Calculated properties

crystal  space group  method  result
I2O6Pb3Se2  C2/c, No. 15  DFT (r2SCAN)  volume 22.0 Å3/atom
Ac2BiNiO6  C2/m, No. 12  r2SCAN+U  formation energy from the elements -2.45 eV atom⁻¹
C14H20N2NaO2P  Cc, No. 9  hybrid DFT (HSE06)  calculated VBM–CBM gap 3.85 eV
Au5Pd2V  Pbam, No. 55  DFT (r2SCAN)  average QTAIM atomic volume of V 10.5 Å^3; average QTAIM atomic volume of Pd 15.8 Å^3; average QTAIM atomic volume of Au 18.0 Å^3
GeLaPRh2  P4/nmm, No. 129  DFT (r2SCAN)  ε′(633 nm) -0.91; ε2 at 633 nm 12
Ag8Ga6Sn  R-3, No. 148  DFT (r2SCAN)  formation energy from the elements 0.09 eV atom⁻¹
La8Ir2Pt3  C2/m  DFT (r2SCAN)  average QTAIM atomic volume of La 31.1 Å^3; average QTAIM atomic volume of Ir 35.7 Å^3; average QTAIM atomic volume of Pt 35.0 Å^3
AsCoRh  P4/nmm, No. 129  DFT (r2SCAN)  average QTAIM atomic volume of Co 10.0 Å^3; average QTAIM atomic volume of Rh 15.5 Å^3; average QTAIM atomic volume of As 13.7 Å^3
Ca4Ag2O  I4/mmm  DFT (r2SCAN)  interband imaginary permittivity ε″ at 3 eV 3.6; interband imaginary permittivity ε″ at 5 eV 2.7
Na6ZnF8  Fm-3m  DFT (r2SCAN)  single-crystal elastic constant C11 97.1 GPa; single-crystal elastic constant C12 23.9 GPa; single-crystal elastic constant C44 26.3 GPa
Cu5Si2Sr  Immm, No. 71  DFT (r2SCAN)  Sr 4d partial density of states at the Fermi level per eV per Sr atom 0.49; Cu 3d partial density of states at the Fermi level per eV per Cu atom 0.12; Si 3p partial density of states at the Fermi level per eV per Si atom 0.51
F5PdRu  P-1, No. 2  hybrid DFT (HSE06)  calculated direct band gap 0.56 eV
Cr2Li5O10V3  P-1, No. 2  r2SCAN+U  magnetic moment 0.00 Bohr magnetons per atom
CsRb2F3  Immm  r2SCAN + SOC  spin splitting of the valence band 0.00 meV; α (VB spin splitting) 0.00 eV Å; conduction-band spin splitting 0.00 meV; spin-splitting parameter α of the conduction band 0.00 eV Å
C14H18O4  P2_1, No. 4  r2SCAN+rVV10  formation energy from the elements -0.24 eV atom⁻¹
Ba2Ga6RhRu  Immm, No. 71  DFT (r2SCAN)  volume-normalised absorption cross-section of a small spherical particle in water over 400–700 nm 12 μm²/μm³; volume-normalised absorption cross-section of a small spherical particle in water over 700–1350 nm 3.8 μm²/μm³
K4PbF6  R-3c  DFT (r2SCAN)  valence-band separation Ev1 − Ev2 0.00 eV
Ac2BaMn2O7  I4/mmm, No. 139  hybrid DFT (HSE06)  calculated energy gap for one spin direction 4.80 eV
Ca2Ga10Pt  I4/mmm, No. 139  DFT (r2SCAN)  DOS at the Fermi level (SOC included) 0.26 per eV per atom
AtBr7Pb4  P3m1, No. 156  r2SCAN+rVV10  in-plane (ab) hole effective mass 3.0 m0
Br6HgOs  C2/c, No. 15  r2SCAN+rVV10 shifted to the HSE06 gap  calculated absorption onset energy minus bandgap 0.13 eV; direct-transition absorption onset at α = 10 × 10⁴ cm⁻¹ 2.02 eV; optical absorption coefficient for vertical transitions at a wavelength of 589 nm 26 per μm; ideal solar cell efficiency for a 0.5 μm thick absorber with direct absorption only 23.1 %
C11H10Cl2N4OZn  Fdd2, No. 43  r2SCAN+rVV10  dNN(Zn–Cl) 2.22 Å
MnO5Ra3  I4/mcm, No. 140  r2SCAN+U shifted to the HSE06 gap  ordinary index no at 589 nm (E ⊥ c) 2.05; RI at 589 nm (along c) 2.12
Hf2Pd3Cu  P4mm  DFT (r2SCAN)  dNN(Hf–Pd) 2.73 Å; dNN(Pd–Cu) 2.73 Å